| crystal | space group | case | theory | remark | result |
|---|---|---|---|---|---|
| TaNbIr2 | P4/mmm | -0.8% biaxial strain in the (001) plane | MACE-MPA-0 (machine-learned potential) | - | elastic strain energy 3.133 meV atom⁻¹; mean in-plane stress (negative in compression) -3.878 GPa |
| ordered In0.75Al0.25N | Pm | uniaxial [010] strain of -2.25% | GFN1-xTB (tight binding) | - | elastic strain energy 2.571 meV atom⁻¹; σ (uniaxial, tension positive) -2.138 GPa |
| CaO6SrZr2 | I-42m | uniaxial [001] strain of -2% | DFT (PBEsol) | - | elastic strain energy 6.104 meV atom⁻¹; σ (uniaxial, tension positive) -7.322 GPa |
| Al5Nb3 | Pmmm | under biaxial strain of -1.5% in the (001) plane | DFT (PBEsol) | doubtful | elastic strain energy 5.621 meV atom⁻¹ |
| AsGaInP | P3m1 | uniaxial [0001] strain of -3% | PBE+D3(BJ) | - | elastic strain energy 9.142 meV atom⁻¹; σ (uniaxial, tension positive) -3.916 GPa |
| WMoSe4 | P-6m2 | +1.5% biaxial strain in the (0001) plane, other dimensions held | PET-OMat-S+D3(BJ) (machine-learned potential) | - | elastic strain energy 6.167 meV atom⁻¹; mean in-plane stress (negative in compression) 3.211 GPa |
| Hf3N6TiZr2 | Cm | uniaxial [100] strain of +1% | MACE-MPA-0 (machine-learned potential) | - | elastic strain energy 1.307 meV atom⁻¹; σ (uniaxial, tension positive) 3.571 GPa |
| C2SiTi | P3m1 | under biaxial strain of -1.5% in the (0001) plane | PET-OMat-S (machine-learned potential) | - | elastic strain energy 5.979 meV atom⁻¹; mean in-plane stress (negative in compression) -5.405 GPa |